Task: estimate the PBEsol result for trigonal SrLaAg2Pb2 in No. 164.
Answer: E_f -0.46 eV atom⁻¹

Task: estimate the RPA@r2SCAN result for rhombohedral CaYSeS in No. 160.
Answer: E_f -2.23 eV atom⁻¹

Q: What does r2SCAN+D3(BJ) give for monoclinic CsAlTe2 in No. 15?
A: The E_f is -1.00 eV atom⁻¹.

Q: What does AM05 give for tetragonal Co2B in No. 140?
A: The E_f is -0.33 eV atom⁻¹.

Q: What does SevenNet-l3i5+D3(BJ) (machine-learned potential) give for K2SrOsO6 in Fm-3m?
A: The E_f is -1.70 eV atom⁻¹.

Task: estimate the HSE06 result for BeZn2S3 in P3m1.
Answer: E_f -0.97 eV atom⁻¹

Task: estimate the MACE-MPA-0 (machine-learned potential) result for tetragonal KBa2PO in No. 123.
Answer: E_f -1.35 eV atom⁻¹

Q: What does vdW-DF give for Ti2MoWGe4Si4 in C222 (remark: doubtful: it includes the strain energy of another functional's geometry)?
A: The E_f is -0.03 eV atom⁻¹.